When trigonal Ag3 Pt6 Rh1 (#156) is calculated with MACE-MPA-0 (machine-learned potential), the lowest zone-center optical phonon frequency (negative if imaginary) is 14.69 cm⁻¹.
We ran DFT (PBEsol) on orthorhombic Bi1 Co2 O8 Sb1 (#71) and found that its lowest zone-center optical phonon frequency (negative if imaginary) is -95.07 cm⁻¹.
We ran rVV10 on monoclinic C₅H₅Br₅ (#14) (P = 2 GPa) and found that its lowest zone-center optical phonon frequency (negative if imaginary) is 34.49 cm⁻¹.
When trigonal As3 Ca3 Mg6 N1 Sb2 (#157) is calculated with PET-MAD-S 1.6 (machine-learned potential), the lowest zone-center optical phonon frequency (negative if imaginary) is 93.78 cm⁻¹.